First-principles data

the decomposition of surface-bound HCOOH to surface-bound CHOH and O on Ru(0001) with 2.9 coadsorbed PF3 per nm² (1.02 nm² surface supercell) was studied in rev-vdW-DF2 (remark: this method missed its lab check on clean surfaces' barriers; any barrier to entering the layer is left out), where its energy of the transition state relative to the gas-phase reactant equals -0.18 eV.

the reaction HCOOH* → HCO* + OH* on Ir(211) precovered with 1.6 hfac per nm² (1.82 nm² cell, hfac: hexafluoroacetylacetonate) was studied in RPBE//rev-vdW-DF2 (remark: the barrier may be too high, as the path starts above the reactants' lowest state; any barrier to entering the layer is left out), where its energy of the transition state relative to the gas-phase reactant equals 0.59 eV.

Within rev-vdW-DF2, the reaction Rh(acac)(cod)* → Rh(cyclo[CH2CH2CHCHCH2CHCHCH])(acac)* + H* on Rh(211) precovered with 7.9 NH per nm² (1.78 nm² cell, acac: acetylacetonate, cod: 1,5-cyclooctadiene) (remark: this method missed its lab check on clean surfaces' barriers; the surface itself rearranges; any barrier to entering the layer is left out) is found to have an energy of the transition state relative to the gas-phase reactant of 0.05 eV.

Within optB88-vdW//rev-vdW-DF2, the reaction MoCp2Cl2* → MoCp2Cl* + Cl* on Mo(110) precovered with 9.1 NH per nm² (1.75 nm² cell) (remark: the same calculation in rev-vdW-DF2 missed its lab check on clean surfaces' barriers; the layer has a lower arrangement that the search missed; the layer rearranges into a higher form than its reference, and a lower one may exist; any barrier to entering the layer is left out) is found to have an energy of the transition state relative to the gas-phase reactant of -1.59 eV.